At the PET-OMat-S (machine-learned potential) level, BaSc2Te4O12 [P-1, No. 2] shows a volume of 17.7 Å³ per atom.